Calculated properties

## PbZrNAs [P3m1], at 2 gigapascals
DFT-PBE results
computed E_gap: 0.00 eV

## LiIr [P6̄m2], +4.5% [0001]/[112̄0] shear strain
revTPSS results
computed E_gap: 0.00 eV